Simulation summary

## titanium iridium silicide (TiIrSi₂) (Pmc2₁, No. 26), (010)-oriented surface, 14.0 Å thick
PET-OMAD-S (machine-learned potential) results
surface energy: 1.57 J/m^2

## Na2SnBi5 (I4/mmm)
MACE-MPA-0 (machine-learned potential) results
Hill-averaged shear modulus G_H: 12.52 GPa
E_Hill: 33.90 GPa
highest Γ-point phonon frequency of the simulation cell: 131.3 cm⁻¹
Poisson's ratio (Voigt–Reuss–Hill average): 0.354
polycrystalline longitudinal sound velocity: 2.580 km/s
shear sound speed (polycrystalline): 1.225 km/s

## chromium manganese arsenide (CrMnAs₂), (010) thin film, with a thickness of about 12 Å, orientation given in the ordered crystal's own axes
revPBE results
work function Φ: 3.28 eV

## InAlP2 (P-4m2)
GGA-PBEsol results
length of lattice vector a: 4.007 Å
c-axis lattice parameter: 5.667 Å

## MoTeSe (C2/m, No. 12), two-dimensional (2D) nanosheet, 1-layer-thick film
r²SCAN+D3(BJ) results
ionization potential: 5.18 eV

## aluminum tantalum oxide (AlTaO₄) (Cmmm, No. 65), point defect Hf_Ta, substitution level 1/4
GGA-PBEsol results
theoretical maximum bandgap in the neighbourhood of the Fermi energy: 2.215 eV
theoretical highest occupied to lowest unoccupied eigenvalue gap: 0.000 eV

## TaNbN (P31m), Sb substituting for Ta, 16.7% Sb
LAK results
DOS near E_F (about ±0.4 eV): 0.345 states/eV per atom

## Ga (Cmce), (001) surface, 4.6 Å film
GGA-PBE results
surface energy: 0.56 J/m^2
experiment: Ga (Cmce): mean surface energy = 0.77 J/m² (293 K)

## hafnium silicide (HfSi), (10-10) thin film, thickness of about 13 Å, with substitution of the outermost Si by C
GGA-PBE results
work function Φ: 4.05 eV

## Hf₂InC MAX phase (P6₃/mmc, No. 194), point defect Cᵢ (q = 0), 32 atoms per supercell, pure elements as reference
MACE-MPA-0 (machine-learned potential) results
defect formation energy: 1.75 eV

## Li3Al2GaO6 (C2/m), (010) surface, 4.3 Å film
HSE06@PBE results
theoretical lowest direct bandgap: 4.052 eV

## ordered W₀.₅Mo₀.₅STe (P3m1, No. 156), point defect P_S (next to 3 W), x_P = 25%
LDA results
remark: doubtful
total magnetization of the cell: 0.427 Bohr magnetons
maximum local spin moment: 0.169 Bohr magnetons

## OsCoSb4 (P2/m), (110) surface, 5.6 Å film
PET-OMat-S (machine-learned potential) results
surface energy: 0.49 J/m^2

## tantalum oxide (Ta₂O₅) (Cmmm, No. 65), (010)-oriented surface, 12.9 Å thick
GGA-PBEsol results
ionization potential: 5.62 eV

## K (Im-3m, No. 229), (111)-oriented surface, 21.4 Å thick
r²SCAN results
work function Φ: 2.15 eV
experiment: K (A2 (bcc), Im-3m): work function = 2.25 eV (photoelectric)

## cobalt nickel silicide (CoNiSi₂) (Pmn2₁, No. 31), (100)-oriented surface, 4.8 Å thick
vdW-DF-C09 results
DOS near E_F (about ±0.2 eV): 0.613 states/eV per atom

## ordered Na₁.₅Li₀.₅S₃ (Cm, No. 8)
GGA-PBEsol results
ΔE_f: -0.70 eV atom⁻¹

## intermetallic Fe₃Ru (Imm2, No. 44)
GGA-PBEsol results
average volume per atom: 10.8 Å³/atom

## alpha-SnO (P4/nmm), sheet, 2 layers
r²SCAN+D3(BJ) results
ionization potential: 4.69 eV
experiment: SnO (P4/nmm): ionisation energy = 4.65 eV (film, p-type, measured in air, photoelectron spectroscopy in air)

## ordered In₀.₂₅Ga₀.₇₅N (Cm, No. 8), (010)-oriented surface, 8.2 Å thick
optB86b-vdW results
remark: doubtful: it includes the strain energy of another functional's geometry
surface energy: 1.76 J/m^2

## In₃AlGaN₂As₃ (Cm, No. 8)
LDA results
average volume per atom: 19.5 Å³/atom

## ordered SnS₀.₁₂₅Se₀.₆₂₅Te₀.₂₅ (Pm, No. 6)
rev-vdW-DF2 results
ΔE_f: -0.43 eV atom⁻¹

## PbCdS2 (Pmn21), (100) surface, 7.7 Å film
GGA-PBEsol results
CBM depth below vacuum: 3.69 eV

## CrSiTe₃ (R-3, No. 148), two-dimensional (2D) nanosheet, 1-layer-thick film
rev-vdW-DF2 results
ΔE_f: -0.05 eV atom⁻¹